DFT results

HfZr<sub>3</sub>TiN<sub>5</sub> in Cm, monoclinic | GGA-PBEsol | average volume per atom: 11.3 Å³ per atom